Computed values

RuCuAl4 (I422) by vdW-DF-cx -> density of states within about 0.2 eV of the Fermi level 0.508 states/eV per atom
cadmium tin arsenide (R-3m) by PBEsol -> density of states within about 0.2 eV of the Fermi level 0.546 states/eV per atom, mean Fermi velocity 7.866 10⁵ m/s
rock salt scandium nitride (Fm-3m), (001) slab, 13.4 Å film by PBEsol -> density of states within about 0.2 eV of the Fermi level 0.016 states/eV per atom
TiNbGe4 (F222), (110) slab, 8.6 Å film by PBEsol -> density of states within about 0.2 eV of the Fermi level 0.674 states/eV per atom
MnRh (Pm-3m), (110) slab, 8.4 Å film by LDA -> density of states within about 0.2 eV of the Fermi level 1.153 states/eV per atom, spin polarisation near the Fermi level 27.33 %, largest spin moment on one atom 3.460 μB
ZrTaC2 (R-3m) by PBE -> density of states within about 0.2 eV of the Fermi level 0.275 states/eV per atom, mean Fermi velocity 7.457 10⁵ m/s
dititanium carbide (R-3m) by PBE -> density of states within about 0.2 eV of the Fermi level 0.641 states/eV per atom, mean Fermi velocity 2.860 10⁵ m/s
ordered W0.5Mo0.5Si2, (100) thin film, about 8 Å thick ({001} on the underlying tetragonal axes), with Ge for the outermost Si by AM05 -> density of states within about 0.2 eV of the Fermi level 0.586 states/eV per atom
TaWMo (Fmm2), (110) slab, 3.9 Å film by RPBE -> density of states within about 0.2 eV of the Fermi level 1.209 states/eV per atom
ordered NiP0.5As0.5 (P-6m2) by PBE -> density of states within about 0.2 eV of the Fermi level 0.495 states/eV per atom, mean Fermi velocity 5.572 10⁵ m/s
ThFe2CSi (Cmcm), (100) surface, 7.7 Å film by PBEsol -> density of states within about 0.2 eV of the Fermi level 0.848 states/eV per atom, spin polarisation near the Fermi level -26.87 %, largest spin moment on one atom 1.039 μB
C49-titanium disilicide, (001) slab, 7.2 Å film by BLYP -> density of states within about 0.2 eV of the Fermi level 0.461 states/eV per atom